[hybrid DFT (HSE06)] RbHgBiBrCl5 [P1] (remark: doubtful: it includes the strain energy of another functional's geometry): energy of mixing from RbHgBiBr6 and RbHgBiCl6 in the P312 structure = -3.166 meV/atom